Simulation summary

Task: estimate the r²SCAN result for an O atom (bonded to 1 In, 1 Ga and 2 Zn; 3.30 Å from the defect) at an O vacancy (charge +2; the missing O was bonded to 1 In and 2 Zn; nearest metals In at 2.2 Å, Zn at 2.4 Å, Zn at 2.5 Å, Ga at 2.7 Å and Ga at 2.8 Å) in InGaZnO₄ in the amorphous state (remark: not checked against measurements; a learned potential made the glass; without the cell's charged background, about 0.2 eV higher per unit of positive charge; with the core hole its sign may differ).
Answer: initial-state O 1s binding-energy shift (relative to its element's mean in the defect-free film) -0.09 eV and initial-state O 1s binding-energy shift (relative to the same atom without the defect) 0.14 eV

Task: estimate the r²SCAN result for an O atom (bonded to 3 In and 1 Zn; 3.06 Å from the defect) at interstitial H (charge +1; as a hydroxyl; nearest metals Zn at 2.4 Å, In at 2.7 Å, Ga at 2.8 Å, In at 2.8 Å and Zn at 3.0 Å) in a-InGaZnO (In:Ga:Zn = 5:1:3) (remark: not checked against measurements; a learned potential made the glass; without the cell's charged background, about 0.2 eV higher per unit of positive charge; with the core hole its sign may differ).
Answer: initial-state O 1s binding-energy shift (relative to its element's mean in the defect-free film) 0.13 eV and initial-state O 1s binding-energy shift (relative to the same atom without the defect) 0.02 eV